When the (11-20) SrCuGe surface [P6<sub>3</sub>/mmc] (d<sub>slab</sub> = 4.1 Å) is calculated with LDA, the calculated band gap is 0.00 eV.